First-principles data

Crystal & System & Functional & Remark & Result \\
\hline
CH3CH2I* dissociation to CH3CHI* + H* on CH2CHCH2/Mo(110) with 2.7 CH2CHCH2 species/nm² & 1.12 nm² cell & harmonic transition-state theory on rev-vdW-DF2 & this method missed its lab check on clean surfaces' barriers; the barrier may be too high, as the path starts above the reactants' lowest state; may be too fast, as any rise to the separated fragments isn't counted; a reactant or product has no intact minimum; further bonds break past the saddle & log₁₀ of the forward rate constant kf (s⁻¹) at 200 °C 4.6; log₁₀ of the forward rate constant kf (s⁻¹) at 300 °C 6.0; log₁₀ of the forward rate constant kf (s⁻¹) at 400 °C 6.9 \\
elementary step RuF5* → RuF4* + F* on RuAl(100) (Al termination) with C2H5 pre-adsorbed at 4.7 per nm² & 1.07 nm² cell & harmonic transition-state theory on r²SCAN+rVV10//rev-vdW-DF2 & the same calculation in rev-vdW-DF2 missed its lab check on clean surfaces' barriers; the layer rearranges into a higher form than its reference, and a lower one may exist; it may split as it lands; may be too fast, as any rise to the separated fragments isn't counted & log₁₀ of the forward rate constant kf (s⁻¹) at 200 °C 2.8; log₁₀ of the forward rate constant kf (s⁻¹) at 300 °C 4.6; log₁₀ of the forward rate constant kf (s⁻¹) at 400 °C 6.0 \\
Cl loss from AlCl3* to give AlCl2* and Cl* on the Al-terminated (110) facet of Al3Ta already carrying 17.2 Al adatoms per nm² & 1.4 nm² cell & harmonic transition-state theory on optB88-vdW//rev-vdW-DF2 & the same calculation in rev-vdW-DF2 missed its lab check on clean surfaces' barriers; the saddle has no imaginary mode on a rigid slab; may be too fast, as any rise to the separated fragments isn't counted & log₁₀ of the forward rate constant kf (s⁻¹) at 200 °C 10.9; log₁₀ of the forward rate constant kf (s⁻¹) at 300 °C 11.3; log₁₀ of the forward rate constant kf (s⁻¹) at 400 °C 11.5; log10 of the reaction probability per gas-surface collision at 300 °C 0.0 \\
the reaction Ir(C2H4)2(Cp)* → Ir(C2H4)(Cp)* + C2H4* on Ir(211) & - & harmonic transition-state theory on r²SCAN+rVV10//rev-vdW-DF2 & the same calculation in rev-vdW-DF2 missed its lab check on barriers; an adsorbate's ring lies on the surface, and has nearly left its metal; it probably has a faster way to split; only an estimate, as no saddle converged; further bonds break past the saddle & log₁₀ of the forward rate constant kf (s⁻¹) at 200 °C 9.8; log₁₀ of the forward rate constant kf (s⁻¹) at 300 °C 10.3; log₁₀ of the forward rate constant kf (s⁻¹) at 400 °C 10.7; log10 of the reverse reaction rate per site in s⁻¹ at unit coverages and 300 °C 6.8 \\
the reaction Ni(CH3NC(CH3)NCH2)(Me-amd)* → Ni(Me-amd)* + CH3NC(CH3)NCH2* on Al-terminated Ni2Al3(10-11) & Me-amd: N,N'-dimethylacetamidinate & harmonic transition-state theory on rev-vdW-DF2 & this method missed its lab check on barriers & log₁₀ of the forward rate constant kf (s⁻¹) at 200 °C 4.7; log₁₀ of the forward rate constant kf (s⁻¹) at 300 °C 6.3; log₁₀ of the forward rate constant kf (s⁻¹) at 400 °C 7.5; log10 of the reverse reaction rate per site in s⁻¹ at unit coverages and 300 °C -0.1 \\
reaction Ru(CH2CHCHCH2)(PhEt)* → Ru(PhEt)* + CH2CHCHCH2* on Ru(0001) precovered with 10.1 H per nm² & 1.59 nm² cell, PhEt: ethylbenzene & harmonic transition-state theory on optB88-vdW//rev-vdW-DF2 & the same calculation in rev-vdW-DF2 missed its lab check on clean surfaces' barriers; an adsorbate's ring lies on the surface, and has nearly left its metal; the barrier may be far too high, as the path may not begin at the reactant's lowest pose; the search may have missed a lower arrangement of the layer; the saddle is mainly another motion than the bond's breaking; may be too fast, as any rise to the separated fragments isn't counted & log₁₀ of the forward rate constant kf (s⁻¹) at 200 °C -1.9; log₁₀ of the forward rate constant kf (s⁻¹) at 300 °C 1.0; log₁₀ of the forward rate constant kf (s⁻¹) at 400 °C 3.0 \\
reaction Hf(N(CH3)2)3(NH3)(Cp)* → Hf(N(CH3)2)2(NH3)(Cp)* + N(CH3)2* on Hf/N-terminated HfN(100) & - & harmonic transition-state theory on r²SCAN+rVV10//rev-vdW-DF2 & the same calculation in rev-vdW-DF2 missed its lab check on barriers & log₁₀ of the forward rate constant kf (s⁻¹) at 200 °C 7.6; log₁₀ of the forward rate constant kf (s⁻¹) at 300 °C 8.5; log₁₀ of the forward rate constant kf (s⁻¹) at 400 °C 9.2; log10 of the reverse reaction rate per site in s⁻¹ at unit coverages and 300 °C -0.4 \\
reaction Rh(CH2CHCHCH2)(Cp)* + O* → Rh(cyclo[CCHCHCHCH])(CH2CHCHCH2)* + OH* on Rh(211) precovered with 7.9 O per nm² & 1.78 nm² cell & harmonic transition-state theory on r²SCAN+rVV10//rev-vdW-DF2 & the same calculation in rev-vdW-DF2 missed its lab check on clean surfaces' barriers; the layer rearranges into a higher form than its reference, and a lower one may exist; the barrier may be too high, as the path starts above the reactants' lowest state; the surface itself rearranges; the slab's lower magnetic state isn't used; may be too fast, as any rise to the separated fragments isn't counted & lg(kf/s⁻¹) at 200 °C, site-normalised, unit coverages -4.9; lg(kf/s⁻¹) at 300 °C, site-normalised, unit coverages -1.7; lg(kf/s⁻¹) at 400 °C, site-normalised, unit coverages 0.5 \\
the reaction MoCl4* → MoCl3* + Cl* on Si-terminated Mo3Si(110) precovered with 14.8 H per nm² & 1.35 nm² cell & harmonic transition-state theory on RPBE//rev-vdW-DF2 & an adsorbed state may be short-lived; the saddle has no imaginary mode on a rigid slab; the layer rearranges into a higher form than its reference, and a lower one may exist; may be too fast, as any rise to the separated fragments isn't counted & log₁₀ of the forward rate constant kf (s⁻¹) at 200 °C 7.8; log₁₀ of the forward rate constant kf (s⁻¹) at 300 °C 8.7; log₁₀ of the forward rate constant kf (s⁻¹) at 400 °C 9.3 \\
the reaction Al(N(CH3)3)* → Al* + N(CH3)3* on Al/Cu-terminated η2-CuAl(001) (axes b < c < a) & - & harmonic transition-state theory on rev-vdW-DF2 & this method missed its lab check on barriers & log₁₀ of the forward rate constant kf (s⁻¹) at 200 °C 6.1; log₁₀ of the forward rate constant kf (s⁻¹) at 300 °C 7.3; log₁₀ of the forward rate constant kf (s⁻¹) at 400 °C 8.3; log10 of the reverse reaction rate per site in s⁻¹ at unit coverages and 300 °C 6.5 \\
the reaction Ti(cyclo[CCHCHCHCH])* → Ti* + cyclo[CCHCHCHCH]* on Si/Ti-terminated Ti5Si3(0001) & - & harmonic transition-state theory on optB88-vdW//rev-vdW-DF2 & the same calculation in rev-vdW-DF2 missed its lab check on barriers; the program warned about an electronic state; the saddle has no imaginary mode on a rigid slab & log₁₀ of the forward rate constant kf (s⁻¹) at 200 °C 4.7; log₁₀ of the forward rate constant kf (s⁻¹) at 300 °C 6.1; log₁₀ of the forward rate constant kf (s⁻¹) at 400 °C 7.1; log10 of the reverse reaction rate per site in s⁻¹ at unit coverages and 300 °C 9.1 \\
the reaction CHOH* → COH* + H* on Al/Cu-terminated θ-CuAl2(101) & - & harmonic transition-state theory on rev-vdW-DF2 & this method missed its lab check on barriers & log₁₀ of the forward rate constant kf (s⁻¹) at 200 °C 1.9; log₁₀ of the forward rate constant kf (s⁻¹) at 300 °C 4.0; log₁₀ of the forward rate constant kf (s⁻¹) at 400 °C 5.4; log10 of the reverse reaction rate per site in s⁻¹ at unit coverages and 300 °C 6.8 \\